r²SCAN run on ScGaBi2S6 (Pm) finished: effective mass of electrons = 0.46 m_0
r2SCAN+D3(BJ) run on NbS2H (R3m) finished: effective mass of electrons = 0.72 m_0
HSE06 run on Zn₂Cd₂Mg₂Se₃S₃ (P1) finished: effective mass of electrons = 0.18 m_0
PBEsol run on GaInB₂N₄ (Amm2) finished: effective mass of electrons = 0.27 m_0